First-principles data

xenon [Fmmm] by HSE06+BSE → binding energy of the first direct exciton 1.738 eV, E$_{X}$ (lowest bright state) 5.609 eV, onset of the high-absorption region (α ≥ 10/μm) 5.405 eV, reflectance R at λ = 589 nm 4.829 %, n(589 nm) 1.563 [expt.: Xe (solid, Fm-3m): exciton binding energy 1 eV (Γ(3/2) exciton series, VUV absorption exciton series), refractive index 1.49 (40 K)]
HfSeHBr [R3m] by HSE06+D3(BJ) → calculated smallest direct gap 3.036 eV
SrSnP$_{2}$O$_{8}$ [C2/m] by r2SCAN → conduction-band effective mass 0.63 mₑ
Re$_{3}$Ir [Pm$\bar{3}$m], +2% equibiaxial strain in (001), other strain components zero by SCAN → calculated band-gap energy 0.0 eV
CsRbAg$_{6}$Te$_{4}$ [C2/m], uniaxial strain ε = -0.8% along [001] by PBEsol → conduction-band effective mass 0.65 mₑ
RbNbP$_{2}$O$_{8}$ [C2/m] by PET-OMAD-S (machine-learned potential) → volume 16 Å3/atom
Ca$_{2}$ZnSn [Fm$\bar{3}$m] by PBEsol → isotropic shear modulus μ (Hill approximation) 29.01 GPa, E$_{Hill}$ 69.99 GPa, elastic stiffness coefficient c$_{11}$ 67.44 GPa, elastic stiffness coefficient c$_{12}$ 25.88 GPa, elastic stiffness coefficient c$_{44}$ 36.27 GPa, Poisson's ratio ν$_{H}$ in the Hill approximation 0.206
Hf$_{3}$S$_{5}$Te [P31m] by SG4 (remark: doubtful: it includes the strain energy of another functional's geometry) → formation enthalpy -1.4 eV per atom
Pt$_{5}$S [C2/m] by r2SCAN → formation enthalpy 0.1 eV per atom
Ac$_{2}$HfN$_{2}$S$_{2}$ [I4/mmm] by PBEsol → conduction-band effective mass 0.40 mₑ
C$_{2}$As$_{2}$F$_{12}$N$_{2}$Te$_{4}$ [P2$_{1}$/c], external pressure of 1 GPa by HISS → calculated band-gap energy 2.1 eV
Mg$_{3}$CdHf$_{4}$Ni$_{6}$ [Pm], at the lattice parameters of Mg$_{3}$CdHf$_{4}$Pt$_{6}$ by PBEsol (remark: doubtful: the average over energy may be far from the value at the Fermi level itself, and can even change the other way) → N(E) within ~0.4 eV of E$_{F}$ 0.765 states/eV per atom
TiFe$_{2}$In [P4/mmm] by r2SCAN (remark: doubtful: it relaxed to a cell whose proportions differ from the given one's by over 8%) → volume 15 Å3/atom
NaBeSb [P4/nmm] by SevenNet-0 (machine-learned potential) → elastic stiffness coefficient c$_{44}$ 11.72 GPa, Poisson's ratio ν$_{H}$ in the Hill approximation 0.323, polycrystalline P-wave velocity 3.215 km/s, transverse elastic wave velocity in the polycrystal 1.643 km/s, Debye temperature from elastic wave velocities 195.2 K
LiPtSn [F-43m] by SCAN+rVV10 → N(E) within ~0.2 eV of E$_{F}$ 0.432 states/eV per atom, mean magnitude of the group velocity on the Fermi surface 8.917 10⁵ m/s
VCr$_{4}$Mo$_{2}$ [R$\bar{3}$m] by r2SCAN → formation enthalpy 0.2 eV per atom
Pd$_{3}$Al [Fm$\bar{3}$m] by RPA@r2SCAN → formation enthalpy -0.6 eV per atom
WCo$_{2}$ [C2/m], external pressure of 3 GPa by r2SCAN → longest W–neighbour distance in the first coordination sphere 2.772 Å, (V − V$_{0}$)/V$_{0}$ -0.971 %
SrPtPb [P2$_{1}$3], +1.5% equibiaxial strain in (001) by r2SCAN → volume 30 Å3/atom
VGe [P2$_{1}$3] by r2SCAN → volume 14 Å3/atom
SrGe$_{2}$Te$_{3}$ [Immm] by PET-OMat-S (machine-learned potential) → lowest optical phonon frequency at Γ (imaginary shown as negative) -97.31 cm-1
BaSbS2F [P21/c] by evGW0@r2SCAN → calculated smallest direct gap 3.373 eV
ReCo2Ge [Fm-3m] by r2SCAN-L → formation enthalpy 0.3 eV per atom
Al$_{4}$SeS$_{3}$ [Cm] by LDA (remark: doubtful) → conduction-band effective mass 0.43 mₑ